Simulation summary

Within r²SCAN+rVV10, the band of the bend of SiH bonded to four Si (2 modes per cell) at the reacting site after the step SiH3CH3(g) → SiH2CH3* + H* (at an adatom and the nearest rest atom (bare Si and bare Si)) on clean Si(111)-2×2 with adatoms (cell covering 1.5 square nanometres) (remark: not checked against measurements; this method's intensities are noisy on Si and Ge, and weak ones by twofold or more; the product may have lower forms) is found to have an IR intensity per cell from the dynamic dipole normal to the surface of 0.0 km/mol.

Within rev-vdW-DF2, the band of the twist of CH2 bonded to C and N (mixed with the wag of CH2 bonded to C and N; the higher in wavenumber of 2 such; 2 modes per cell) at the reacting site after the step O-H* + Hf(NEtMe)4 → O-Hf(NEtMe)3* + HNEtMe on α-cristobalite SiO2(101) with 4.9 single silanols per nm² (1.6 nm² cell) (remark: not checked against measurements; the product may have lower forms) is found to have an IR intensity per cell from the dynamic dipole normal to the surface of 8.8 km/mol.

The band of the bend of NH bonded to two Si (mixed with the antisymmetric Si-N stretch of NH bonded to two Si; the higher in wavenumber of 2 such; 4 modes per cell) on amorphous Si3N4 with 4.3 F and 4.3 NH per nm² (cell covering 1.2 square nanometres) was studied in PBEsol (remark: not checked against measurements; one small patch, and a learned potential made the glass; rough, from few k-points), where its infrared intensity per cell, sum of the two in-plane polarizations equals 1500 km/mol.

The band of the O-H stretch of OH bonded to two Al (the lower in wavenumber of 2 such; one mode per cell) at the reacting site before the step O-H* + SiMe3Cl → O-SiMe3* + HCl on hydroxylated α-Al2O3(0001), with 15.3 bridging OH per nm² (1.4 nm² cell) was studied in PBEsol (remark: not checked against measurements; rough, from few k-points), where its infrared intensity per cell, sum of the two in-plane polarizations equals 27 km/mol.

Within PBEsol, the band of the Ge-P stretch of PH2 bonded to Ge (mixed with the motion of the slab's own bonds; one mode per cell) at the reacting site after the step PH3(g) → PH2* + H* (at two bonded surface atoms (bare Ge and bare Ge)) on otherwise H-terminated Ge(110) (cell covering 1.4 square nanometres) (remark: not checked against measurements; the product may have lower forms) is found to have an IR intensity per cell from the dynamic dipole normal to the surface of 0.9 km/mol.